Computed values

Q: What does r2SCAN meta-GGA give for the Σ9(221)[1-10] STGB in CsCl-type RuAl with Al substituted for Ru (boundary loaded with 1.25 solute atoms per nm²)?
A: The minimum Al–Ru separation is 2.45 Å, the shortest Al–Al interatomic distance is 2.53 Å, the QTAIM (Bader) atomic charge of the Al solute is 1.48 e and the solute-induced expansion normal to the boundary (relative to the clean boundary) is 0.06 Å.

Q: What does r2SCAN meta-GGA give for Al solute at the (10-13)[1-210] STGB in hcp Ru (substitutional (Ru replaced), solute loading 1.5 atoms per nm²)?
A: The minimum Al–Ru separation is 2.51 Å, the QTAIM (Bader) atomic charge of the Al solute is 1.99 e and the solute-induced expansion normal to the boundary (relative to the clean boundary) is 0.00 Å.